Computed values

formula, symmetry, theory, remark, Young's modulus (Voigt–Reuss–Hill average) [GPa], C11 [GPa], C12 [GPa], C13 [GPa]
ordered Ga₀.₂Al₀.₈P, No. 119, HSE06 hybrid DFT, doubtful: the result may have an error that comes from the set-up or the analysis, 130.0, 159.0, 23.99, 59.97